First-principles data

We ran r²SCAN+rVV10 on Ga$_5$SrY$_4$ (space group Cmcm) and found that its ΔH$_f$ is -0.70 eV atom⁻¹.

When AlGaMo (space group Amm2) is calculated with r²SCAN, the mass density is 7.10 g cm⁻³, the energy above the convex hull of competing phases is 6 meV atom⁻¹, the E$_{coh}$ per atom is 4.29 eV atom⁻¹ and the DOS at the Fermi level is 0.22 per eV per atom.